According to r2SCAN, Si on the Al site at the (101)[010] symmetric tilt grain boundary in θ-CuAl₂ (area per solute atom of 0.92 nm²) (remark: not checked against measurements; a lower structure of the clean boundary exists) has a segregation energy from a substitutional site in bulk CuAl2 (negative if bound) (most stable site) of -0.06 eV.